Calculated properties

* β-antimony dioxide: r2SCAN closest atom–atom distance 1.971 Å
* (010) gamma-aluminum trihydride surface, film thickness 7.3 Å: PBEsol closest atom–atom distance 1.594 Å
* Hg3ZnSe2Te2 (Cm, #8): PBEsol closest atom–atom distance 2.527 Å
* CoNi6 (C2/m, #12): PBEsol closest atom–atom distance 2.437 Å
* NaScSi2O6 (C2/c, #15): PBEsol closest atom–atom distance 1.604 Å
* Zr3MoC4 (C2/m, #12): PBEsol closest atom–atom distance 2.221 Å
* HfTi2NbN4 (C2/m, #12): PBEsol closest atom–atom distance 2.076 Å
* η2-AlCu (C2/m, #12): PBE closest atom–atom distance 2.410 Å
* CoAlO3 (R-3), (10-11) surface, 7.9 Å film: PBEsol (remark: doubtful) closest atom–atom distance 1.713 Å
* SnGe3Te4 (Cm): PBEsol closest atom–atom distance 2.830 Å
* IrCoGeSi (P21): PBE closest atom–atom distance 2.384 Å
* MnFe2CoNi2 (P2/m, #10): PBE closest atom–atom distance 2.449 Å
* TiPdSi2 (P21/m, #11): PBEsol closest atom–atom distance 2.329 Å
* Na4PdPtAs4 (C2/m, #12): PBE closest atom–atom distance 2.486 Å
* (100) CsKH2F4 surface (I422, #97), film thickness 8.9 Å: PBEsol (remark: doubtful: the cells may differ in a second way, such as a distortion that only some of them made, so their differences needn't come from the stated change) closest atom–atom distance 1.097 Å
* VMo2GeSi5 (Cm, #8): PBEsol closest atom–atom distance 2.525 Å
* NaAgH2F4 (C2/m, #12): PBEsol closest atom–atom distance 1.131 Å
* Ti3Te4 (C2/m, #12): PBE closest atom–atom distance 2.718 Å
* Al2Si2O7 (C2/c): PBEsol closest atom–atom distance 1.598 Å
* zinc tin trioxide (ZnSnO3) (C2/m, #12): PBE closest atom–atom distance 1.936 Å
* TiTaAl4 (P2/m, #10): LDA closest atom–atom distance 2.654 Å
* In2AlPSb2 (Cm, #8): PBEsol closest atom–atom distance 2.361 Å
* Cu3In2AlO6 (C2/m): PBEsol closest atom–atom distance 1.805 Å
* BaPSe3 (P21/c, #14): PBE closest atom–atom distance 2.204 Å
* WMoGe2Si2 (C2/m, #12): PBEsol closest atom–atom distance 2.622 Å
* Ge5STe4 (Cm): PBE closest atom–atom distance 2.484 Å
* PtPdGeSi (P21/m, #11): PBE closest atom–atom distance 2.434 Å
* hafnium zirconate (HfZrO4) (Pc, #7): PBE closest atom–atom distance 2.038 Å
* Nb2Cr2CN (P21/m, #11): PBEsol closest atom–atom distance 1.986 Å
* Rb2Cs2Se3S3 (Cm, #8): PBE closest atom–atom distance 2.107 Å
* FeTi2S4 (C2/m): PBEsol closest atom–atom distance 2.251 Å
* TaWGe2Si2 (C2/m, #12): PBE closest atom–atom distance 2.704 Å